With r2SCAN, we obtain for the (100) Ga2 In3 Mg4 surface [C2/m, No. 12] (9.2 Å thick film) a mean distance to the nearest neighbour of 2.907 Å, a distance between the film's outermost nuclei of 7.940 Å and a shortest distance between two atoms of 2.646 Å.
With HSE06, we obtain for the (001) Ba7 O1 Sb4 surface [C2/m, No. 12] (9.7 Å thick film) a mean distance to the nearest neighbour of 3.129 Å, a distance between the film's outermost nuclei of 8.455 Å and a shortest distance between two atoms of 2.425 Å.
Calculations on the (010) Cs2 Ni1 Po2 surface [Immm, No. 71] (4.2 Å thick film) with r2SCAN yield a mean distance to the nearest neighbour of 3.025 Å, a distance between the film's outermost nuclei of 3.566 Å and a shortest distance between two atoms of 2.683 Å.
With r2SCAN, we obtain for the (010) As2 Ga1 In3 N2 surface [Cm, No. 8] (7.7 Å thick film) a mean distance to the nearest neighbour of 2.148 Å, a distance between the film's outermost nuclei of 7.109 Å and a shortest distance between two atoms of 1.856 Å.
Calculations on the (101) Sc1 V2 surface [I4/mmm, No. 139] (9.0 Å thick film) with r2SCAN yield a mean distance to the nearest neighbour of 2.525 Å, a distance between the film's outermost nuclei of 7.242 Å and a shortest distance between two atoms of 2.324 Å.
With r2SCAN, we obtain for the (10-10) surface of Hf2N [P-3m1] (13.9 Å film) a mean distance to the nearest neighbour of 2.214 Å, a distance between the film's outermost nuclei of 12.62 Å and a shortest distance between two atoms of 2.100 Å.
Calculations on the (100) surface of PdPb2 [I4/mcm] (10.3 Å film) with r2SCAN yield a mean distance to the nearest neighbour of 2.838 Å, a distance between the film's outermost nuclei of 9.174 Å and a shortest distance between two atoms of 2.803 Å.
Calculations on the (010) Rb1 Sb1 surface [P2_1/c, No. 14] (7.2 Å thick film) with r2SCAN yield a mean distance to the nearest neighbour of 3.196 Å, a distance between the film's outermost nuclei of 6.036 Å and a shortest distance between two atoms of 2.709 Å.
Calculations on the (100) surface of Si3C2Ge [Pmn21] (4.7 Å film) with r2SCAN yield a mean distance to the nearest neighbour of 1.902 Å, a distance between the film's outermost nuclei of 3.184 Å and a shortest distance between two atoms of 1.765 Å.
Calculations on the (11-20) surface of LaHfSbO6 [P312] (5.4 Å film) with HSE06 yield a mean distance to the nearest neighbour of 1.953 Å, a distance between the film's outermost nuclei of 4.505 Å and a shortest distance between two atoms of 1.863 Å.
Calculations on the (010) S6 Sc5 Y1 surface [C2/m, No. 12] (11.0 Å thick film) with r2SCAN yield a mean distance to the nearest neighbour of 2.558 Å, a distance between the film's outermost nuclei of 9.542 Å and a shortest distance between two atoms of 2.464 Å.
With PBEsol, we obtain for the (001) scheelite europium(III) vanadate surface (5.7 Å thick film) a mean distance to the nearest neighbour of 1.803 Å, a distance between the film's outermost nuclei of 4.603 Å and a shortest distance between two atoms of 1.676 Å.
Calculations on the (10-10) alpha-silver aluminium oxide surface (6.7 Å thick film) with r2SCAN yield a mean distance to the nearest neighbour of 1.900 Å, a distance between the film's outermost nuclei of 5.803 Å and a shortest distance between two atoms of 1.803 Å.
With HSE06, we obtain for the (100) inverse perovskite Sr3GeO surface [Pnma, No. 62] (14.2 Å thick film) a mean distance to the nearest neighbour of 2.645 Å, a distance between the film's outermost nuclei of 13.29 Å and a shortest distance between two atoms of 2.440 Å.
With r2SCAN+rVV10, we obtain for a two-dimensional (2D) nanosheet of Fe2 Ga2 S5 [P6_3/mmc, No. 194] (2-layer slab) (remark: not the ground state) a mean distance to the nearest neighbour of 2.316 Å, a height between the outermost atoms of 26.78 Å and a mean spacing of the layers of 14.99 Å.
Calculations on the (010) Mn1 Ta1 Ti4 surface [C2/m, No. 12] (8.9 Å thick film) with r2SCAN yield a mean distance to the nearest neighbour of 2.479 Å, a distance between the film's outermost nuclei of 6.891 Å and a shortest distance between two atoms of 2.375 Å.
Calculations on the (101) Ga1 Hf2 Ni2 surface [P4/mbm, No. 127] (11.8 Å thick film) with r2SCAN yield a mean distance to the nearest neighbour of 2.509 Å, a distance between the film's outermost nuclei of 11.01 Å and a shortest distance between two atoms of 2.399 Å.
With HSE06, we obtain for the (001) surface of ScAgTe2 [P-421m] (9.1 Å film) a mean distance to the nearest neighbour of 2.818 Å, a distance between the film's outermost nuclei of 7.346 Å and a shortest distance between two atoms of 2.774 Å.
Calculations on a (101) slab of Sc1 Se1 Zr1 (ca. 10 Å thick, in the ordered crystal's own setting, outermost Sc sites occupied by Ge) with PBEsol yield a mean distance to the nearest neighbour of 2.612 Å, a height between the outermost atoms of 10.21 Å and a distance from a replaced site to the nearest atom of the rest of the film of 2.560 Å.
Calculations on the (001) surface of Co4Ni [Immm] (18.3 Å film) with PBEsol yield a mean distance to the nearest neighbour of 2.401 Å, a distance between the film's outermost nuclei of 16.89 Å and a shortest distance between two atoms of 2.348 Å.
Calculations on the (11-20) La1 Mg1 Ni2 P2 surface [P-3m1, No. 164] (7.9 Å thick film) with r2SCAN yield a mean distance to the nearest neighbour of 2.407 Å, a distance between the film's outermost nuclei of 6.038 Å and a shortest distance between two atoms of 2.229 Å.
Calculations on the (10-10) Ir1 Ru5 surface [P-62m, No. 189] (4.0 Å thick film) with r2SCAN yield a mean distance to the nearest neighbour of 2.454 Å, a distance between the film's outermost nuclei of 2.453 Å and a shortest distance between two atoms of 2.437 Å.
With r2SCAN, we obtain for the (100) B2 Ru1 Ti2 surface [P4/mbm, No. 127] (8.7 Å thick film) a mean distance to the nearest neighbour of 2.093 Å, a distance between the film's outermost nuclei of 7.755 Å and a shortest distance between two atoms of 1.741 Å.
With PBEsol, we obtain for a (110) film of Ru3Ir2NiAl2 (about 8 Å thick (on the ordered crystal's own axes), with Ga for the outermost Al) a mean distance to the nearest neighbour of 2.512 Å, a height between the outermost atoms of 6.275 Å and a distance from a replaced site to the nearest atom of the rest of the film of 2.482 Å.
With r2SCAN, we obtain for the (101) surface of CaNi4Sb2 [I4/mcm] (13.5 Å film) a mean distance to the nearest neighbour of 2.519 Å, a distance between the film's outermost nuclei of 12.48 Å and a shortest distance between two atoms of 2.333 Å.
Calculations on the (110) Al1 Ga4 La5 surface [P4/mmm, No. 123] (10.5 Å thick film) with r2SCAN yield a mean distance to the nearest neighbour of 3.214 Å, a distance between the film's outermost nuclei of 8.524 Å and a shortest distance between two atoms of 3.141 Å.
With r2SCAN, we obtain for the (10-11) Ni1 Pd2 Sn4 surface [R-3m, No. 166] (14.4 Å thick film) a mean distance to the nearest neighbour of 2.626 Å, a distance between the film's outermost nuclei of 12.82 Å and a shortest distance between two atoms of 2.543 Å.
Calculations on a (110) film of Hf4C3N (about 11 Å thick ({100} on the underlying cubic axes), with Si for the outermost C) with PBEsol yield a mean distance to the nearest neighbour of 2.240 Å, a height between the outermost atoms of 11.26 Å and a distance from a replaced site to the nearest atom of the rest of the film of 2.486 Å.
With r2SCAN, we obtain for the (10-10) Mg1 N2 V1 surface [R-3m, No. 166] (6.7 Å thick film) a mean distance to the nearest neighbour of 1.904 Å, a distance between the film's outermost nuclei of 6.828 Å and a shortest distance between two atoms of 1.647 Å.
Calculations on a (001) slab of Ge1 Pt4 Y1 (ca. 14 Å thick, in the ordered crystal's own setting, outermost Y sites occupied by Sc) with PBEsol yield a mean distance to the nearest neighbour of 2.560 Å, a height between the outermost atoms of 11.38 Å and a distance from a replaced site to the nearest atom of the rest of the film of 2.629 Å.
With r2SCAN, we obtain for the (100) Ag1 Ge1 In1 O4 surface [I-4, No. 82] (8.1 Å thick film) a mean distance to the nearest neighbour of 1.859 Å, a distance between the film's outermost nuclei of 7.525 Å and a shortest distance between two atoms of 1.694 Å.
With PBEsol, we obtain for the (100) Au3 Mn1 surface [I4/mmm, No. 139] (4.0 Å thick film) a mean distance to the nearest neighbour of 2.751 Å, a distance between the film's outermost nuclei of 2.158 Å and a shortest distance between two atoms of 2.735 Å.